Calculations on TaCoCuAl (Pmm2) with r2SCAN meta-GGA yield an electronic density of states near the Fermi level (within about 0.2 eV) of 0.582 states/eV per atom and an average band velocity magnitude at E_F of 3.644 10⁵ m/s.
Calculations on CsCl-type lithium auride with SCAN yield an electronic density of states near the Fermi level (within about 0.2 eV) of 0.220 states/eV per atom.
Calculations on Cu₃Sn₂Sb₂ (Cm, no. 8) with DFT (PBEsol) yield an electronic density of states near the Fermi level (within about 0.2 eV) of 0.376 states/eV per atom.
Calculations on ZrWSi4 (Amm2) with DFT (PBE) yield an electronic density of states near the Fermi level (within about 0.2 eV) of 0.487 states/eV per atom.